Crystal & System & Theory & Remark & Result \\
\hline
gas-phase reaction Y(OEt)3 → Y(OEt)2 + OEt & - & ωB97M(2)//PBE0-D3(BJ) & not checked against measurements & bond-breaking enthalpy at 298 K 451.2 kJ/mol \\
gas-phase reaction TaOCl3 → TaOCl2 + Cl & - & PBE0-D3(BJ) & - & bond-breaking enthalpy at 298 K 468.7 kJ/mol; molar reaction entropy Δ_rS_m at 298 K and 1 bar 146 J/(mol K) \\
gas-phase reaction ScCl2(NiPr2) → ScCl2 + NiPr2 & - & r²SCAN-D4//PBE0-D3(BJ) & not checked against measurements & bond-breaking enthalpy at 298 K 367.1 kJ/mol \\
gas-phase reaction HfCl3(NEt2) → HfCl2(NEt2) + Cl & - & r²SCAN-D4//PBE0-D3(BJ) & not checked against measurements & bond-breaking enthalpy at 298 K 513.3 kJ/mol \\
gas-phase reaction TiEt2 → TiEt + Et & - & ωB97M(2)//PBE0-D3(BJ) & a ground state's spin is unsure & bond-breaking enthalpy at 298 K 245.0 kJ/mol \\
gas-phase reaction GaMe3(py) → GaMe3 + pyridine & py: pyridine & PBE0-D3(BJ) & this method missed its lab check & bond-breaking enthalpy at 298 K 75.5 kJ/mol; molar reaction entropy Δ_rS_m at 298 K and 1 bar 162 J/(mol K) \\
gas-phase reaction BiMe2I → BiMe2 + I & - & ωB97M-V//PBE0-D3(BJ) & not checked against measurements & bond-breaking enthalpy at 298 K 208.5 kJ/mol; free energy change ΔG for the reaction at 298 K, 1 bar 172 kJ/mol; free energy change ΔG for the reaction at 500 K, 1 bar 146 kJ/mol; free energy change ΔG for the reaction at 700 K, 1 bar 121 kJ/mol \\
gas-phase reaction SiMe2(OMe)2 → SiMe2(OMe) + OMe & - & PBE0-D3(BJ) & not checked against measurements & bond-breaking enthalpy at 298 K 472.9 kJ/mol; molar reaction entropy Δ_rS_m at 298 K and 1 bar 182 J/(mol K) \\